Relaxed structures from a DFT study of AlH3(N(CH3)3) adsorbed on Al-terminated RuAl(100) precovered with 2.5 (EtCp) per nm²

They can include metastable forms and reference structures, such as a clean host or a free molecule. Learned potentials proposed many of the starting structures, and made any amorphous part.

A slab (Al73C31H48NRu54), relaxed in rev-vdW-DF2 with the first 72 atoms held:
207
Lattice="12.6974 0 0 0 12.6974 0 0 0 32.5" pbc="T T F"
Al 0 0 6
Al 4.233 0 6
Al 8.465 0 6
Al 2.116 2.116 6
Al 6.349 2.116 6
Al 10.581 2.116 6
Al 0 4.233 6
Al 4.233 4.233 6
Al 8.465 4.233 6
Al 2.116 6.349 6
Al 6.349 6.349 6
Al 10.581 6.349 6
Al 0 8.465 6
Al 4.233 8.465 6
Al 8.465 8.465 6
Al 2.116 10.581 6
Al 6.349 10.581 6
Al 10.581 10.581 6
Ru 2.116 0 7.496
Ru 6.349 0 7.496
Ru 10.581 0 7.496
Ru 0 2.116 7.496
Ru 4.233 2.116 7.496
Ru 8.465 2.116 7.496
Ru 2.116 4.233 7.496
Ru 6.349 4.233 7.496
Ru 10.581 4.233 7.496
Ru 0 6.349 7.496
Ru 4.233 6.349 7.496
Ru 8.465 6.349 7.496
Ru 2.116 8.465 7.496
Ru 6.349 8.465 7.496
Ru 10.581 8.465 7.496
Ru 0 10.581 7.496
Ru 4.233 10.581 7.496
Ru 8.465 10.581 7.496
Al 0 0 8.993
Al 4.233 0 8.993
Al 8.465 0 8.993
Al 2.116 2.116 8.993
Al 6.349 2.116 8.993
Al 10.581 2.116 8.993
Al 0 4.233 8.993
Al 4.233 4.233 8.993
Al 8.465 4.233 8.993
Al 2.116 6.349 8.993
Al 6.349 6.349 8.993
Al 10.581 6.349 8.993
Al 0 8.465 8.993
Al 4.233 8.465 8.993
Al 8.465 8.465 8.993
Al 2.116 10.581 8.993
Al 6.349 10.581 8.993
Al 10.581 10.581 8.993
Ru 2.116 0 10.489
Ru 6.349 0 10.489
Ru 10.581 0 10.489
Ru 0 2.116 10.489
Ru 4.233 2.116 10.489
Ru 8.465 2.116 10.489
Ru 2.116 4.233 10.489
Ru 6.349 4.233 10.489
Ru 10.581 4.233 10.489
Ru 0 6.349 10.489
Ru 4.233 6.349 10.489
Ru 8.465 6.349 10.489
Ru 2.116 8.465 10.489
Ru 6.349 8.465 10.489
Ru 10.581 8.465 10.489
Ru 0 10.581 10.489
Ru 4.233 10.581 10.489
Ru 8.465 10.581 10.489
Al 12.684 0.011 11.949
Al 2.122 10.575 11.944
Al 4.251 0.001 11.958
Al 6.341 2.123 11.962
Al 10.596 2.107 11.962
Al 2.111 2.151 11.989
Al 0.026 4.232 11.992
Al 4.207 4.227 11.991
Al 8.458 4.244 11.967
Al 2.112 6.329 11.988
Al 6.352 6.348 11.965
Al 10.569 6.349 11.956
Al 0.013 8.452 11.964
Al 4.224 8.464 11.968
Al 8.468 8.46 11.962
Al 6.356 10.589 11.962
Al 10.57 10.591 11.962
Al 8.461 12.688 11.962
Ru 2.134 0.002 13.453
Ru 4.238 2.118 13.512
Ru 8.472 2.131 13.467
Ru 12.687 2.131 13.543
Ru 10.566 4.229 13.504
Ru 6.353 4.272 13.535
Ru 4.239 6.337 13.491
Ru 12.687 6.347 13.512
Ru 2.117 8.506 13.546
Ru 6.346 8.452 13.492
Ru 10.594 8.488 13.492
Ru 4.241 10.582 13.524
Ru 8.482 10.583 13.545
Ru 12.685 10.567 13.483
Ru 10.577 12.678 13.549
Ru 6.333 0.005 13.551
Ru 8.437 6.323 13.556
Ru 2.11 4.201 13.748
Al 10.57 6.366 14.727
Al 0.023 12.694 14.707
Al 4.203 0.003 14.85
Al 8.456 0.037 14.771
Al 6.384 2.149 14.768
Al 10.544 2.114 14.812
Al 2.107 6.458 14.781
Al 4.268 8.446 14.839
Al 8.469 8.446 14.765
Al 2.116 10.628 14.757
Al 6.358 10.553 14.765
Al 2.119 1.986 14.906
Al 4.306 4.224 14.883
Al 8.458 4.188 14.93
Al 12.606 4.236 14.896
Al 6.321 6.4 14.945
Al 12.672 8.455 14.881
Al 10.593 10.548 14.917
Al 2.105 4.495 16.457
H 2.036 6.192 16.538
H 0.353 4.28 16.671
H 3.862 4.29 16.653
H 3.724 6.906 16.951
H 0.253 10.769 17.012
H 4.661 1.661 17.095
C 8.48 3.967 17.126
C 4.698 7.344 17.145
C 3.776 1.035 17.178
C 2.42 1.516 17.233
H 10.069 6.174 17.242
C 5.944 6.612 17.157
C 12.179 10.024 17.151
C 10.782 10.272 17.21
H 12.169 0.029 17.252
C 9.718 3.251 17.334
H 10.716 3.684 17.271
H 8.38 5.04 17.309
H 5.984 5.527 17.294
C 12.4 8.633 17.271
H 0.682 8.167 17.408
H 10.328 11.249 17.398
H 4.611 11.692 17.441
C 3.743 12.347 17.381
C 7.425 3.04 17.473
H 11.794 5.984 17.55
C 10.158 9.007 17.5
H 6.598 0.179 17.552
C 1.582 0.407 17.604
H 2.173 2.516 17.59
H 6.369 3.307 17.555
C 11.128 8.015 17.551
C 4.946 8.643 17.604
H 9.091 8.861 17.636
C 2.389 11.962 17.645
C 9.407 1.937 17.694
C 6.914 7.506 17.725
H 4.201 9.431 17.723
C 7.988 1.807 17.804
H 10.12 1.14 17.904
H 12.546 1.611 17.887
C 10.907 6.566 17.855
H 7.693 10.414 17.878
H 2.079 10.956 17.931
C 0.133 0.548 17.976
H 7.939 7.222 17.96
C 6.325 8.75 17.966
C 7.278 0.592 18.32
H 8.027 12.504 18.511
C 6.946 9.977 18.565
H 0.952 6.369 18.732
H 6.161 10.742 18.67
N 2.12 4.599 18.797
H 2.723 6.639 18.753
H 4.227 4.78 18.918
H 0.074 4.063 18.957
H 3.603 3.115 19.134
C 1.906 6.024 19.148
H 1.226 2.747 19.339
C 10.582 6.289 19.331
C 12.515 0.023 19.382
H 5.728 1.643 19.444
C 1.033 3.821 19.437
C 3.424 4.175 19.36
H 10.416 5.214 19.505
H 0.019 11.641 19.453
H 11.458 0.186 19.64
C 6.493 0.87 19.609
H 9.673 6.826 19.64
H 8.415 9.016 19.873
C 7.592 9.743 19.936
H 11.403 6.631 19.98
H 5.979 12.664 19.972
H 0.44 0.53 20.136
H 1.878 6.133 20.247
H 8.006 10.679 20.343
H 7.168 1.229 20.4
H 0.973 4.07 20.511
H 3.425 4.315 20.456
H 6.851 9.354 20.65

A slab (Al73C31H48NRu54), relaxed in rev-vdW-DF2 with the first 72 atoms held:
207
Lattice="12.6974 0 0 0 12.6974 0 0 0 32.5" pbc="T T F"
Al 0 0 6
Al 4.233 0 6
Al 8.465 0 6
Al 2.116 2.116 6
Al 6.349 2.116 6
Al 10.581 2.116 6
Al 0 4.233 6
Al 4.233 4.233 6
Al 8.465 4.233 6
Al 2.116 6.349 6
Al 6.349 6.349 6
Al 10.581 6.349 6
Al 0 8.465 6
Al 4.233 8.465 6
Al 8.465 8.465 6
Al 2.116 10.581 6
Al 6.349 10.581 6
Al 10.581 10.581 6
Ru 2.116 0 7.496
Ru 6.349 0 7.496
Ru 10.581 0 7.496
Ru 0 2.116 7.496
Ru 4.233 2.116 7.496
Ru 8.465 2.116 7.496
Ru 2.116 4.233 7.496
Ru 6.349 4.233 7.496
Ru 10.581 4.233 7.496
Ru 0 6.349 7.496
Ru 4.233 6.349 7.496
Ru 8.465 6.349 7.496
Ru 2.116 8.465 7.496
Ru 6.349 8.465 7.496
Ru 10.581 8.465 7.496
Ru 0 10.581 7.496
Ru 4.233 10.581 7.496
Ru 8.465 10.581 7.496
Al 0 0 8.993
Al 4.233 0 8.993
Al 8.465 0 8.993
Al 2.116 2.116 8.993
Al 6.349 2.116 8.993
Al 10.581 2.116 8.993
Al 0 4.233 8.993
Al 4.233 4.233 8.993
Al 8.465 4.233 8.993
Al 2.116 6.349 8.993
Al 6.349 6.349 8.993
Al 10.581 6.349 8.993
Al 0 8.465 8.993
Al 4.233 8.465 8.993
Al 8.465 8.465 8.993
Al 2.116 10.581 8.993
Al 6.349 10.581 8.993
Al 10.581 10.581 8.993
Ru 2.116 0 10.489
Ru 6.349 0 10.489
Ru 10.581 0 10.489
Ru 0 2.116 10.489
Ru 4.233 2.116 10.489
Ru 8.465 2.116 10.489
Ru 2.116 4.233 10.489
Ru 6.349 4.233 10.489
Ru 10.581 4.233 10.489
Ru 0 6.349 10.489
Ru 4.233 6.349 10.489
Ru 8.465 6.349 10.489
Ru 2.116 8.465 10.489
Ru 6.349 8.465 10.489
Ru 10.581 8.465 10.489
Ru 0 10.581 10.489
Ru 4.233 10.581 10.489
Ru 8.465 10.581 10.489
Al 12.684 0.011 11.949
Al 2.122 10.573 11.944
Al 4.251 0 11.958
Al 2.11 2.15 11.988
Al 6.342 2.123 11.96
Al 10.598 2.107 11.962
Al 0.027 4.231 11.992
Al 4.207 4.228 11.991
Al 8.459 4.244 11.966
Al 2.113 6.329 11.989
Al 6.353 6.348 11.966
Al 10.569 6.349 11.956
Al 0.013 8.451 11.965
Al 4.225 8.462 11.969
Al 8.467 8.459 11.963
Al 6.356 10.586 11.962
Al 10.572 10.591 11.962
Al 8.462 12.687 11.96
Ru 6.334 0.003 13.547
Ru 4.24 2.117 13.507
Ru 8.474 2.128 13.463
Ru 12.688 2.129 13.546
Ru 10.568 4.227 13.503
Ru 6.354 4.269 13.532
Ru 4.241 6.335 13.494
Ru 12.688 6.346 13.513
Ru 6.347 8.449 13.497
Ru 2.117 8.505 13.549
Ru 10.595 8.487 13.491
Ru 4.242 10.581 13.523
Ru 8.484 10.582 13.544
Ru 12.687 10.566 13.485
Ru 2.136 12.695 13.453
Ru 10.577 12.677 13.549
Ru 8.439 6.321 13.557
Ru 2.11 4.199 13.748
Al 10.571 6.364 14.726
Al 0.023 12.693 14.707
Al 8.456 0.036 14.769
Al 6.386 2.147 14.763
Al 10.543 2.112 14.815
Al 2.108 6.457 14.784
Al 4.266 8.445 14.838
Al 8.471 8.445 14.767
Al 2.118 10.628 14.763
Al 6.36 10.554 14.763
Al 4.208 0.005 14.852
Al 2.126 1.981 14.898
Al 4.309 4.217 14.883
Al 8.46 4.182 14.927
Al 12.605 4.236 14.896
Al 12.67 8.454 14.881
Al 10.594 10.548 14.917
Al 6.326 6.393 14.951
Al 2.105 4.488 16.455
H 2.037 6.186 16.537
H 3.866 4.28 16.646
H 0.348 4.283 16.672
H 3.757 6.808 16.956
H 0.255 10.754 17.018
H 4.747 1.54 17.1
C 8.491 3.932 17.125
H 12.224 0.028 17.246
C 3.844 0.938 17.165
C 2.503 1.458 17.247
C 5.981 6.559 17.16
C 4.72 7.261 17.166
C 12.174 10.015 17.155
C 10.779 10.277 17.205
C 9.737 3.229 17.32
H 10.73 3.675 17.258
H 8.379 5.003 17.317
H 6.046 5.474 17.288
H 10.012 6.194 17.25
C 12.382 8.623 17.278
H 0.658 8.146 17.418
H 10.335 11.259 17.392
H 4.619 11.568 17.414
C 3.772 12.25 17.374
C 7.448 2.992 17.474
H 11.74 5.977 17.519
C 11.101 8.017 17.548
C 10.141 9.018 17.491
H 6.655 0.114 17.555
C 1.637 0.376 17.612
H 2.298 2.476 17.575
H 6.39 3.248 17.567
C 4.939 8.561 17.632
H 9.072 8.883 17.62
C 2.411 11.904 17.64
C 9.444 1.909 17.676
C 6.935 7.471 17.733
C 8.027 1.763 17.795
C 10.868 6.568 17.848
H 4.175 9.329 17.766
H 10.168 1.12 17.88
H 12.616 1.609 17.876
H 7.643 10.393 17.907
H 2.073 10.906 17.921
C 0.189 0.544 17.973
H 7.967 7.208 17.961
C 6.318 8.696 17.99
C 7.332 0.542 18.319
H 8.09 12.463 18.515
C 6.917 9.929 18.6
H 0.856 6.283 18.716
H 2.607 6.659 18.728
H 6.116 10.673 18.73
N 2.126 4.587 18.778
H 4.219 4.896 18.895
H 0.116 3.932 18.952
H 3.699 3.194 19.098
C 1.831 5.998 19.129
H 1.348 2.688 19.333
C 3.456 4.239 19.333
C 10.574 6.281 19.328
C 12.551 0.028 19.378
H 5.768 1.581 19.436
C 1.09 3.749 19.428
H 10.409 5.206 19.497
H 0.037 11.644 19.454
H 11.494 0.209 19.626
C 6.545 0.821 19.606
H 9.673 6.819 19.66
H 8.433 8.986 19.866
H 11.408 6.617 19.963
C 7.593 9.69 19.955
H 6.045 12.611 19.979
H 0.477 0.528 20.136
H 1.801 6.106 20.228
H 7.215 1.198 20.393
H 3.452 4.369 20.43
H 7.989 10.629 20.371
H 1.021 3.999 20.501
H 6.875 9.268 20.675

A slab (Al73C31H48NRu54), relaxed in rev-vdW-DF2 with the first 72 atoms held:
207
Lattice="12.6974 0 0 0 12.6974 0 0 0 32.5" pbc="T T F"
Al 0 0 6
Al 4.233 0 6
Al 8.465 0 6
Al 2.116 2.116 6
Al 6.349 2.116 6
Al 10.581 2.116 6
Al 0 4.233 6
Al 4.233 4.233 6
Al 8.465 4.233 6
Al 2.116 6.349 6
Al 6.349 6.349 6
Al 10.581 6.349 6
Al 0 8.465 6
Al 4.233 8.465 6
Al 8.465 8.465 6
Al 2.116 10.581 6
Al 6.349 10.581 6
Al 10.581 10.581 6
Ru 2.116 0 7.496
Ru 6.349 0 7.496
Ru 10.581 0 7.496
Ru 0 2.116 7.496
Ru 4.233 2.116 7.496
Ru 8.465 2.116 7.496
Ru 2.116 4.233 7.496
Ru 6.349 4.233 7.496
Ru 10.581 4.233 7.496
Ru 0 6.349 7.496
Ru 4.233 6.349 7.496
Ru 8.465 6.349 7.496
Ru 2.116 8.465 7.496
Ru 6.349 8.465 7.496
Ru 10.581 8.465 7.496
Ru 0 10.581 7.496
Ru 4.233 10.581 7.496
Ru 8.465 10.581 7.496
Al 0 0 8.993
Al 4.233 0 8.993
Al 8.465 0 8.993
Al 2.116 2.116 8.993
Al 6.349 2.116 8.993
Al 10.581 2.116 8.993
Al 0 4.233 8.993
Al 4.233 4.233 8.993
Al 8.465 4.233 8.993
Al 2.116 6.349 8.993
Al 6.349 6.349 8.993
Al 10.581 6.349 8.993
Al 0 8.465 8.993
Al 4.233 8.465 8.993
Al 8.465 8.465 8.993
Al 2.116 10.581 8.993
Al 6.349 10.581 8.993
Al 10.581 10.581 8.993
Ru 2.116 0 10.489
Ru 6.349 0 10.489
Ru 10.581 0 10.489
Ru 0 2.116 10.489
Ru 4.233 2.116 10.489
Ru 8.465 2.116 10.489
Ru 2.116 4.233 10.489
Ru 6.349 4.233 10.489
Ru 10.581 4.233 10.489
Ru 0 6.349 10.489
Ru 4.233 6.349 10.489
Ru 8.465 6.349 10.489
Ru 2.116 8.465 10.489
Ru 6.349 8.465 10.489
Ru 10.581 8.465 10.489
Ru 0 10.581 10.489
Ru 4.233 10.581 10.489
Ru 8.465 10.581 10.489
Al 10.579 6.358 11.949
Al 2.124 10.576 11.943
Al 4.258 0.001 11.967
Al 12.682 0.01 11.951
Al 6.329 2.11 11.974
Al 10.604 2.101 11.968
Al 2.116 2.153 12
Al 0.034 4.232 11.988
Al 4.199 4.222 11.99
Al 8.457 4.245 11.961
Al 2.115 6.33 11.989
Al 6.348 6.347 11.963
Al 0.006 8.451 11.965
Al 4.224 8.465 11.966
Al 8.465 8.47 11.964
Al 6.358 10.593 11.974
Al 10.569 10.593 11.97
Al 8.459 12.665 11.971
Ru 8.467 2.109 13.401
Ru 2.132 0.007 13.454
Ru 4.265 2.112 13.528
Ru 12.668 2.131 13.538
Ru 6.351 4.237 13.497
Ru 10.568 4.224 13.466
Ru 4.244 6.33 13.495
Ru 8.444 6.328 13.511
Ru 12.693 6.347 13.514
Ru 6.345 8.443 13.501
Ru 2.108 8.502 13.542
Ru 10.587 8.486 13.502
Ru 4.243 10.585 13.528
Ru 12.684 10.566 13.48
Ru 6.353 0.028 13.578
Ru 8.484 10.585 13.556
Ru 10.566 12.695 13.55
Ru 2.107 4.21 13.733
Al 0.01 0.001 14.707
Al 10.565 6.345 14.719
Al 2.112 10.628 14.746
Al 2.119 6.46 14.801
Al 4.26 8.434 14.809
Al 8.462 8.44 14.778
Al 6.363 10.566 14.771
Al 4.209 0.011 14.856
Al 8.476 0.045 14.87
Al 2.107 2.003 14.898
Al 10.511 2.149 14.948
Al 4.306 4.21 14.874
Al 8.466 4.205 14.927
Al 12.595 4.232 14.889
Al 6.348 6.341 14.928
Al 12.657 8.448 14.887
Al 10.595 10.559 14.924
Al 6.448 2.167 14.978
Al 2.089 4.474 16.453
H 2.07 6.179 16.552
H 3.825 4.242 16.651
H 0.35 4.273 16.665
C 8.474 3.391 16.799
C 7.253 2.43 16.946
C 9.718 2.452 16.872
H 0.33 10.641 16.979
H 4.534 1.863 17.103
C 6.231 6.338 17.106
C 12.229 9.926 17.136
H 12.079 0.068 17.171
C 3.658 1.225 17.191
C 2.287 1.674 17.177
H 6.429 5.267 17.214
H 10.017 6.113 17.219
H 3.988 6.419 17.183
C 12.381 8.524 17.247
C 10.85 10.239 17.244
C 4.936 6.931 17.312
H 6.545 12.126 17.317
C 7.813 1.16 17.449
C 9.186 1.17 17.361
H 0.639 8.005 17.358
H 10.456 11.237 17.435
C 3.649 12.544 17.413
H 10.544 2.857 17.485
H 8.252 7.189 17.521
C 7.18 7.353 17.488
H 3.977 10.078 17.497
H 4.532 11.923 17.536
C 1.464 0.541 17.552
H 2.008 2.643 17.594
H 6.44 2.83 17.581
H 8.492 4.119 17.634
H 11.723 5.928 17.6
C 11.088 7.968 17.573
C 10.173 9.016 17.574
C 2.296 12.13 17.646
H 9.819 0.356 17.717
C 5.084 8.258 17.715
H 12.374 1.679 17.777
C 6.493 8.518 17.816
H 9.113 8.954 17.802
C 0.006 0.635 17.895
C 10.829 6.517 17.866
H 3 8.678 17.889
H 2 11.126 17.943
C 6.991 0.082 18.096
C 3.963 9.17 18.117
H 6.939 9.469 18.107
H 6.133 0.567 18.594
H 8.532 11.315 18.632
N 2.07 4.596 18.839
H 0.889 6.354 18.774
H 2.657 6.636 18.776
H 0.024 4.052 18.968
H 4.178 4.766 18.97
C 7.748 11.921 19.109
H 3.544 3.108 19.184
C 1.85 6.019 19.183
C 12.382 0.125 19.306
C 10.437 6.239 19.325
H 1.175 2.747 19.387
C 3.369 4.168 19.408
H 12.609 11.75 19.4
H 11.317 0.268 19.543
C 0.975 3.821 19.468
H 10.258 5.164 19.484
H 9.519 6.78 19.595
C 4.009 9.559 19.6
H 7.066 11.23 19.627
H 4.942 10.092 19.838
H 3.168 10.215 19.871
H 8.231 12.552 19.871
H 11.233 6.57 20.01
H 0.281 0.66 20.061
H 3.972 8.662 20.238
H 1.83 6.138 20.282
H 0.894 4.08 20.539
H 3.367 4.309 20.505

A slab (Al73C31H48NRu54), relaxed in rev-vdW-DF2 with the first 72 atoms held:
207
Lattice="12.6974 0 0 0 12.6974 0 0 0 32.5" pbc="T T F"
Al 0 0 6
Al 4.233 0 6
Al 8.465 0 6
Al 2.116 2.116 6
Al 6.349 2.116 6
Al 10.581 2.116 6
Al 0 4.233 6
Al 4.233 4.233 6
Al 8.465 4.233 6
Al 2.116 6.349 6
Al 6.349 6.349 6
Al 10.581 6.349 6
Al 0 8.465 6
Al 4.233 8.465 6
Al 8.465 8.465 6
Al 2.116 10.581 6
Al 6.349 10.581 6
Al 10.581 10.581 6
Ru 2.116 0 7.496
Ru 6.349 0 7.496
Ru 10.581 0 7.496
Ru 0 2.116 7.496
Ru 4.233 2.116 7.496
Ru 8.465 2.116 7.496
Ru 2.116 4.233 7.496
Ru 6.349 4.233 7.496
Ru 10.581 4.233 7.496
Ru 0 6.349 7.496
Ru 4.233 6.349 7.496
Ru 8.465 6.349 7.496
Ru 2.116 8.465 7.496
Ru 6.349 8.465 7.496
Ru 10.581 8.465 7.496
Ru 0 10.581 7.496
Ru 4.233 10.581 7.496
Ru 8.465 10.581 7.496
Al 0 0 8.993
Al 4.233 0 8.993
Al 8.465 0 8.993
Al 2.116 2.116 8.993
Al 6.349 2.116 8.993
Al 10.581 2.116 8.993
Al 0 4.233 8.993
Al 4.233 4.233 8.993
Al 8.465 4.233 8.993
Al 2.116 6.349 8.993
Al 6.349 6.349 8.993
Al 10.581 6.349 8.993
Al 0 8.465 8.993
Al 4.233 8.465 8.993
Al 8.465 8.465 8.993
Al 2.116 10.581 8.993
Al 6.349 10.581 8.993
Al 10.581 10.581 8.993
Ru 2.116 0 10.489
Ru 6.349 0 10.489
Ru 10.581 0 10.489
Ru 0 2.116 10.489
Ru 4.233 2.116 10.489
Ru 8.465 2.116 10.489
Ru 2.116 4.233 10.489
Ru 6.349 4.233 10.489
Ru 10.581 4.233 10.489
Ru 0 6.349 10.489
Ru 4.233 6.349 10.489
Ru 8.465 6.349 10.489
Ru 2.116 8.465 10.489
Ru 6.349 8.465 10.489
Ru 10.581 8.465 10.489
Ru 0 10.581 10.489
Ru 4.233 10.581 10.489
Ru 8.465 10.581 10.489
Al 4.24 0.01 11.96
Al 2.126 2.127 11.969
Al 6.333 2.106 11.966
Al 10.597 2.107 11.98
Al -0.001 4.222 11.962
Al 4.221 4.241 11.966
Al 8.469 4.241 11.962
Al 2.129 6.338 11.968
Al 10.568 6.341 11.956
Al 6.353 6.361 11.969
Al 0.012 8.475 11.957
Al 4.225 8.455 11.969
Al 8.457 8.457 11.962
Al 2.113 10.579 11.955
Al 6.356 10.595 11.971
Al 10.573 10.596 11.977
Al 8.472 12.688 11.979
Al 12.677 12.692 11.977
Ru 2.112 0.032 13.505
Ru 0.041 2.105 13.516
Ru 4.221 2.129 13.535
Ru 8.454 2.114 13.47
Ru 6.364 4.233 13.473
Ru 10.549 4.257 13.53
Ru 12.684 6.359 13.459
Ru 10.585 8.439 13.487
Ru 6.324 8.485 13.515
Ru 4.25 10.575 13.486
Ru 8.446 10.586 13.521
Ru 12.685 10.557 13.509
Ru 6.345 0.01 13.564
Ru 2.117 4.205 13.566
Ru 8.499 6.323 13.574
Ru 4.226 6.369 13.561
Ru 2.133 8.456 13.553
Ru 10.577 12.69 13.63
Al 12.674 4.248 14.749
Al 8.455 8.464 14.734
Al 2.111 10.598 14.708
Al 4.222 0.011 14.757
Al 10.594 2.174 14.779
Al 4.273 4.24 14.777
Al 2.064 6.332 14.789
Al 6.367 6.342 14.767
Al 12.692 8.433 14.84
Al 10.568 10.49 14.823
Al 0.059 12.657 14.845
Al 8.407 0.002 14.863
Al 6.351 2.167 14.856
Al 8.412 4.191 14.928
Al 10.648 6.356 14.933
Al 4.26 8.489 14.932
Al 6.352 10.576 14.918
Al 2.161 2.107 15.045
Al 10.595 12.603 16.446
H 12.368 12.569 16.547
H 10.581 10.884 16.597
H 8.793 12.613 16.579
H 0.751 1.705 16.821
H 7.619 1.587 17.085
C 1.804 1.794 17.138
C 7.244 2.609 17.139
C 8.071 3.8 17.14
H 3.951 10.883 17.085
C 11.109 6.493 17.18
H 1.917 9.239 17.232
C 4.749 10.153 17.19
H 9.148 3.786 17.332
C 11.537 7.865 17.268
H 8.702 8.207 17.325
C 4.591 8.748 17.291
H 10.887 8.738 17.25
C 6.136 10.458 17.254
H 2.339 12.292 17.262
C 12.287 5.703 17.433
H 10.096 6.164 17.435
H 6.549 11.46 17.395
C 5.931 2.996 17.456
H 12.303 4.615 17.526
C 7.215 4.874 17.549
H 4.481 6.023 17.485
C 0.228 7.917 17.468
H 3.652 8.234 17.5
H 0.386 10.043 17.55
H 8.834 9.963 17.501
H 5.069 2.334 17.552
C 0.688 6.553 17.566
C 5.895 8.208 17.56
C 6.829 9.229 17.558
C 2.426 0.592 17.697
C 5.902 4.404 17.697
H 7.571 5.889 17.724
H 6.114 7.164 17.742
H 1.715 6.244 17.778
C 0.991 9.163 17.83
C 8.284 9.081 17.87
H 3.808 4.481 17.981
C 2.065 2.832 18.128
H 1.692 3.853 18.067
C 4.667 5.149 18.13
H 10.425 2.39 18.349
H 12.134 1.835 18.401
N 10.677 0.294 18.547
H 12.651 12.226 18.722
H 8.637 0.824 18.816
C 11.127 1.685 18.813
H 5.839 0.346 18.89
C 3.074 0.908 18.878
H 11.343 11.02 18.96
H 8.988 11.775 18.963
C 2.837 2.307 19.141
C 9.356 0.086 19.191
C 11.657 12.054 19.157
C 1.349 9.226 19.321
C 8.56 8.875 19.368
H 3.793 11.654 19.384
C 4.704 5.586 19.6
H 2.001 8.387 19.608
H 9.64 8.784 19.564
H 1.877 10.162 19.559
H 8.069 7.961 19.732
H 5.528 6.29 19.792
C 3.87 12.687 19.76
C 5.353 0.372 19.877
H 11.157 1.868 19.901
H 3.763 6.083 19.888
H 0.441 9.168 19.942
H 3.229 2.856 19.998
H 8.164 9.718 19.956
H 11.703 12.222 20.247
H 9.454 0.201 20.284
H 5.475 1.39 20.275
H 4.848 4.716 20.257
H 5.889 12.372 20.54
H 3.428 12.683 20.774
